Computed values

PBEsol gives diffusion of interstitial Mn in zircon (ZrSiO4) (path: the lowest for long-range travel along one line, charge +3) (remark: the supercell may bias an open shell's anisotropy; not checked against measurements) a ∂E_m/∂ε_biax in the (001) plane, tensile strain positive of -39 meV/% and a change in migration barrier per unit tensile strain, uniaxial stress along [100] of -18 meV/%.
r2SCAN predicts that diffusion of interstitial Cu in quartz-type GeO2 (path: the lowest for long-range travel along one line, charge +2) (remark: a rival form or path lies close; the supercell may bias an open shell's anisotropy; not checked against measurements) has a ∂E_m/∂ε_biax in the (001) plane, tensile strain positive of 1 meV/%, a (∂E_m/∂ε)_min over orientations, uniaxial stress along [100], tension positive of -7 meV/% and an upper limit over orientations of the slope of hopping barrier versus tensile strain, uniaxial loading along [100] of 13 meV/%.
r2SCAN gives diffusion of interstitial Zr in sinoite (Si2N2O) (path: the lowest for long-range travel along one line, charge +2) (remark: the supercell may bias an open shell's anisotropy; not checked against measurements) a ∂E_m/∂ε_biax in the (001) plane, tensile strain positive of -82 meV/% and a change in migration barrier per unit tensile strain, uniaxial stress along [100] of -14 meV/%.
PBEsol predicts that diffusion of interstitial Ag in rutile SnO2 (path: the lowest for long-range travel along one line, charge +2) (remark: the supercell may bias an open shell's anisotropy; not checked against measurements) has a ∂E_m/∂ε_biax in the (001) plane, tensile strain positive of 0 meV/% and a change in migration barrier per unit tensile strain, uniaxial stress along [100] of 0 meV/%.
r2SCAN predicts that diffusion of interstitial Zr in A-type La2O3 (path: the lowest for long-range travel within one plane, charge +2) (remark: a rival form or path lies close; the supercell may bias an open shell's anisotropy; not checked against measurements) has a ∂E_m/∂ε_biax in the (001) plane, tensile strain positive of 270 meV/%, a (∂E_m/∂ε)_min over orientations, uniaxial stress along [100], tension positive of 9 meV/% and an upper limit over orientations of the slope of hopping barrier versus tensile strain, uniaxial loading along [100] of 85 meV/%.